Computed values

orthorhombic ordered Na<sub>0.5</sub>Li<sub>0.5</sub>Cl (Amm2) / r2SCAN meta-GGA (remark: doubtful: the cell and its end members may not have kept one structure) / excess enthalpy over a mechanical mixture of P63/mmc LiCl and P63/mmc NaCl: 42.05 meV per atom
orthorhombic ordered Na<sub>0.25</sub>Li<sub>0.75</sub>Cl (Imm2) / r2SCAN meta-GGA (remark: doubtful: the cell and its end members may not have kept one structure) / excess enthalpy over a mechanical mixture of P63/mmc LiCl and P63/mmc NaCl: 19.87 meV per atom